DFT results

GaN, gallium monovacancy (V_Ga), charge -2, spin 1/2, about Cs symmetry, nucleus: Ga with 4 N at 1.94 to 1.96 Å, 4.74 Å from the atom with the most spin, mean of 2 alike by DFT-HSE06 (remark: the isotropic part lacks core polarization) => smallest-magnitude principal value of the ⁶⁹Ga hyperfine tensor 2.36 MHz, ⁶⁹Ga principal hyperfine coupling constant (second largest in magnitude) 2.46 MHz, gallium-69 hyperfine parameter along the principal axis of strongest coupling 8.06 MHz